DFT results

Si0.5Ge0.5(100) with the buckled-dimer p(2×2) reconstruction, originally bare, with an adsorbed O density of 1.6 atoms nm⁻², removal of one surface atom as Si(g), 1.23 nm² surface cell by r2SCAN+rVV10 (remark: not checked against measurements; a rebuilt layer, which a real surface needn't reach; an upper bound; one random arrangement of the alloy) => lowest-energy removal cost among the sites examined, any ligands taken off the surface 6.31 eV
bare Rh(111) surface, ordered monolayer of the thiol C11H22S (R-SH → RS* + ½ H2, R = undec-10-enyl) by r2SCAN+rVV10 on rev-vdW-DF2 geometries (remark: this kind of calculation missed its lab check) => surface density that minimises the energy per adsorbed molecule (4.02, 4.6 and 5.36 compared) 4.02 molecules/nm²
SiO2(101) (α-cristobalite, single SiOH: 4.9 nm⁻²), O atom (in C8H21HfN2O2; bonded to H and C; accepting 2 H bonds from O, donating an H bond to O) of the adsorbed product of the step O-Hf(NEtMe)3* + glycol → O-Hf(NEtMe)2(OCH2CH2OH)* + HNEtMe (earlier: Hf(NEtMe)4 binds at O-H and loses NEtMe as HNEtMe), 0.61 nm⁻² coverage by PBEsol ΔSCF on r2SCAN+rVV10 geometries (remark: not checked against measurements; the product may have lower forms) => core-level O 1s binding-energy shift (relative to O bonded to H and C in gaseous glycol, a mean over 2 such atoms) 0.18 eV
amorphous phase of In-Ga-Zn-O with 2:3:1 cation stoichiometry, O atom (bonded to 3 Ga; 3.02 Å from the defect) at an O vacancy (charge +2; the missing O was bonded to 2 In and 2 Ga; nearest metals Ga at 2.1 Å, In at 2.3 Å, Ga at 2.4 Å, In at 2.7 Å and Ga at 3.3 Å) by HSE06 on r2SCAN geometries (remark: such values missed their lab check; a learned potential made the glass; the sign means little, as η is near 1) => electric quadrupole coupling constant C_Q of the O-17 nucleus 4.81 MHz
amorphous InGaO_x (In/Ga = 1/5), O atom (of a hydroxyl; neighbours Ga at 1.95 Å (which has 5 O), In at 2.20 Å (6 O); H at 0.969 Å; 0.97 Å from the defect) at interstitial H (charge -1; as a hydroxyl; nearest metals Ga at 2.5 Å, In at 2.7 Å, Ga at 2.7 Å, Ga at 2.9 Å and Ga at 2.9 Å) by r2SCAN (remark: such values missed their lab check; a learned potential made the glass; metals trap two of the electrons, and in HSE06 such forms are almost never as stable as charge +1; the sign means little, as η is near 1) => electric quadrupole coupling constant C_Q of the O-17 nucleus 7.00 MHz, electric field gradient asymmetry parameter 0.87
reaction TiCpCl3* + H* → TiCpCl2* + HCl* on Al-terminated Al3Ti(110) precovered with 17.1 H per nm², surface cell area 1.4 nm² by harmonic transition-state theory on r2SCAN+rVV10//rev-vdW-DF2 (remark: the same calculation in rev-vdW-DF2 missed its lab check on clean surfaces' barriers; the layer rearranges into a higher form than its reference, and a lower one may exist; the search may have missed a lower arrangement of the layer; may be too fast, as any rise to the separated fragments isn't counted) => lg(kf/s⁻¹) at 200 °C, site-normalised, unit coverages -15.5, lg(kf/s⁻¹) at 300 °C, site-normalised, unit coverages -10.4, lg(kf/s⁻¹) at 400 °C, site-normalised, unit coverages -6.8
sublimation 1/4 Zn4(C7H14NO2)4(Me)4(s) → ZnC8H17NO2(g) (C7H14NO2 has SMILES CC(C)N(C(=O)[O-])C(C)C), molecular crystal, P41, Z = 4 (primitive cell) by rev-vdW-DF2 (remark: this method missed its lab check on differences between like compounds; this functional's sublimation energies depend on the pseudopotentials) => sublimation energy at 0 K without ZPE 127.2 kJ mol⁻¹, enthalpy of sublimation at 298 K, estimated as the static sublimation energy minus 2RT 122.3 kJ mol⁻¹
CHCHCHC* dissociation to CCHCHC* and H* on Mo/Si-terminated t-MoSi2(110) by harmonic transition-state theory on rev-vdW-DF2 (remark: this method missed its lab check on barriers) => log10 kf(200 °C) in s⁻¹ 6.3, log10 kf(300 °C) in s⁻¹ 7.5, log10 kf(400 °C) in s⁻¹ 8.3, log10(k_rev/s⁻¹) at 300 °C, per site at unit coverages 6.2
wurtzite GaN (P63mc), complex of a Ga self-interstitial and a substitutional P impurity at the N site (Ga(i)–P(N)), M_tot = 1 μ_B at q = +2, M_tot = 0 μ_B at q = +1 by r2SCAN (remark: one charge is never the lowest (negative U); such values missed their lab check) => reorganization energy in charge state +2, from the optimized geometry of charge state +1 0.80 eV, Huang–Rhys factor S for relaxation in charge state +2 from the geometry of charge state +1 44, energy of the effective phonon mode at charge +2, 1D configuration coordinate for the +2/+1 transition 16 meV, reorganization energy in charge state +1, from the optimized geometry of charge state +2 0.77 eV, Huang–Rhys factor S for relaxation in charge state +1 from the geometry of charge state +2 33, energy of the effective phonon mode at charge +1, 1D configuration coordinate for the +2/+1 transition 20 meV
wurtzite AlN, complex of a N self-interstitial and a substitutional Sc impurity at the Al site (N(i)–Sc(Al)), charge +1, spin 1, about Cs symmetry, nucleus: Al with 4 N at 1.83 to 1.86 Å, 1.83 Å from the atom with the most spin by HSE06 (remark: the isotropic part lacks core polarization) => smallest-magnitude principal component of A(²⁷Al) 8.60 MHz, principal ²⁷Al hyperfine coupling of second-largest magnitude 8.69 MHz, ²⁷Al principal hyperfine constant Aii (largest in magnitude) 22.9 MHz
zinc blende AlSb, interstitial Mn (Mn(i)), μi = μi(pure element) for every species by r2SCAN+rVV10 with HSE06 band edges (remark: a lower state may be missing; not checked against measurements) => ΔHf (EF = E_VBM + Eg/2) 1.66 eV, equilibrium charge state for a mid-gap Fermi level 1 e
the reaction SiBr2(CH3)2* → SiBr2CH3* + CH3* on W(110) by rev-vdW-DF2 (remark: this method missed its lab check; the path may rise further; only an estimate, as no saddle converged; further bonds break past the saddle) => transition-state energy relative to the adsorbed reactant 0.46 eV, transition-state energy relative to the gas-phase reactant -0.44 eV
monoclinic HfO2 (P21/c), complex of an O self-interstitial and a substitutional Ti impurity at the Hf site (O(i)–Ti(Hf)), charge +1, spin 1/2, about C1 symmetry, nucleus: Ti with 7 O at 1.88 to 2.28 Å, part of the defect, 2.96 Å from the atom with the most spin by HSE06 (remark: not checked against measurements) => ⁴⁷Ti quadrupolar coupling constant 10.6 MHz, asymmetry parameter η 0.69
clean β-Si3N4(0001) slab, C atom (bonded to 2 F and 2 C; C-F 1.33 Å, C-C 1.57 to 1.58 Å; one of 3 alike) of intact adsorbed octafluorocyclobutane, 0.67 nm⁻² coverage by r2SCAN ΔSCF on r2SCAN+rVV10 geometries (remark: not checked against measurements; the surface is metastable, as it has a lower form; at best metastable, as a reacted form is lower; less sure, as electrons probably drifted into a level that the hole pulls down) => core-level C 1s binding-energy shift (relative to C bonded to 2 F and 2 C in gaseous C4F8) -0.22 eV, final-state (screening) part of the C 1s shift (relative to C bonded to 2 F and 2 C in gaseous C4F8) -1.08 eV
gas-phase dissociation Se(NH2)(NHtBu) → Se(NHtBu) + NH2 by PBE0-D3(BJ)//ωB97X-D3(BJ) (remark: not checked against measurements) => bond dissociation energy at 0 K 2.16 eV
amorphous silicon oxyfluoride (SiOF) whose F atomic fraction is 7% (represented by Si36F8O68), reaction Si-O + H2S → Si-SH + H-O of one molecule with one Si-O bond, single typical site: bond length 1.61 Å, Si under attack with 4 O neighbors, departing O with 2 Si neighbors and a bond angle of 168° by r2SCAN+rVV10 (remark: the glass is a bond-switching model; rough, as the saddle's unstable mode wasn't resolved) => ΔZPE‡ relative to the separated gas molecule and glass host 0.11 eV